Calculated properties

| crystal | symmetry | theory | lowest frequency by r2SCAN with dispersion forces among the waves that double the primitive cell (negative if imaginary) [cm⁻¹] | highest phonon at Γ without the LO shift by r2SCAN [cm⁻¹] | lowest optical phonon at Γ (negative if imaginary) by r2SCAN [cm⁻¹] | mean phonon frequency by r2SCAN [cm⁻¹] | zero-point energy by r2SCAN [meV per atom] | ratio of the lowest phonon gap's upper edge to its lower by r2SCAN with dispersion forces (1 if there is no gap) |
|---|---|---|---|---|---|---|---|---|
| KLi2BO3 | Pnma | r2SCAN+rVV10, harmonic | 20.6 | 1335 | 25 | 473 | 87.9 | 1.07 |